Calculated properties

## the reaction CH3CHCH* → CH2CHCH* + H* on Ni/Si-terminated NiSi(111)
optB88-vdW//rev-vdW-DF2 results
remark: not checked against measurements
reaction energy (each species adsorbed separately): 0.13 eV

## SiI3CH3* → SiI2CH3* + I* on the Si-terminated tetragonal MoSi2(112) surface
RPBE//rev-vdW-DF2 results
remark: not checked against measurements
reaction energy (each species adsorbed separately): -1.50 eV

## NCCN(ads) → CCN(ads) + N(ads) on the Rh(211) surface
r2SCAN+rVV10//rev-vdW-DF2 results
remark: not checked against measurements; the slab's lower magnetic state isn't used
reaction energy (each species adsorbed separately): -0.86 eV

## MoF5* + B* -> MoF4* + BF* on Mo (110)
rev-vdW-DF2 results
remark: this method puts whole depositions too far uphill
reaction energy (each species adsorbed separately): -1.00 eV

## a-MoO3 surface (4.1 OH nm⁻²) representing the native oxide of molybdenum, reaction O-[C3H9Si]* + Hf(NMe2)4 → O-Hf(NMe2)3* + [C3H9Si]NMe2 (Hf(NMe2)4 = tetrakis(dimethylamido)hafnium) at a full inhibitor layer of (dimethylamino)trimethylsilane (bound by SiMe3(NMe2) + H* → SiC3H9* + C2H7N; 2.7 per nm²), 1.46 nm² supercell
HSE06-D3(BJ)//r2SCAN+rVV10 results
remark: not checked against measurements; its electronic state is in doubt; one patch of a glass that a learned potential made
reaction energy (from the separated reactants to the separated products): -0.92 eV

## the reaction AlH(MeCp)* → AlH* + (MeCp)* on Al/Sc-terminated Al3Sc(111)
optB88-vdW//rev-vdW-DF2 results
remark: this method puts whole depositions too far uphill
reaction energy (each species adsorbed separately): -0.35 eV

## amorphous SiCN:H with a hydrogen content of 39 at.% (simulation cell Si36N22C28H54), reaction Si-H + NH3 → Si-NH2 + H2 of one molecule with one Si-H bond, one representative 1.49 Å bond, attacked Si coordinated by 2 H and 2 C, leaving H by 1 Si
r2SCAN on r2SCAN+rVV10 geometries results
remark: the same calculation in r2SCAN+rVV10 missed its lab check on reaction energies; the glass is a bond-switching model; includes a lasting rearrangement of the glass
reaction energy (from the free gas and the empty glass, with the by-product removed to the gas, negative if favourable): -0.27 eV

## bare Cu(111), reaction Hf(OtBu)4 → Hf(OtBu)3* + OtBu* (Hf(OtBu)4 = tetrakis(tert-butoxo)hafnium) at a full inhibitor layer of ethanol (bound by EtOH → C2H5O* + ½ H2; 4.7 per nm²), less one molecule per cell,, 1.48 nm² cell
rev-vdW-DF2//r2SCAN+rVV10 results
remark: not checked against measurements; a product has no bond to the surface, and might desorb; includes a rearrangement of the surface; the inhibitors move aside, over an unknown barrier
reaction energy (from the separated reactants to the adsorbed products): -0.81 eV

## the reaction HI* → H* + I* on Co(0001)
r2SCAN+rVV10//rev-vdW-DF2 results
remark: not checked against measurements
reaction energy (each species adsorbed separately): -2.28 eV

## reaction Cu(Cp)* + H* → Cu* + CpH* on Al-terminated θ-CuAl2(001)
optB88-vdW//rev-vdW-DF2 results
remark: this method puts whole depositions too far uphill; the surface itself rearranges
reaction energy (each species adsorbed separately): -0.35 eV

## AlH(CH3)F_ads → Al(CH3)F_ads + H_ads on aluminum-terminated Al3Ta(110)
optB88-vdW//rev-vdW-DF2 results
remark: this method puts whole depositions too far uphill
reaction energy (each species adsorbed separately): 0.67 eV

## Al2O3 (amorphous), reaction Al-O + H2S → Al-SH + H-O of one molecule with one Al-O bond, for one representative 1.75 Å Al–O bond, attacked Al coordinated by 4 O, leaving O by 3 Al, at 123° and 132° to the breaking bond
r2SCAN+rVV10 results
remark: this method missed its lab check on reaction energies; a learned potential made the glass; other bonds change too; the search is unsure in glasses with a metal; the attacked bond doesn't fully break
reaction energy (from the free gas and the empty glass, negative if favourable): 3.09 eV